Simulation summary

Y2Zn3Ga2 in C2/m by r2SCAN -> mean atomic volume 19.0 Å³ per atom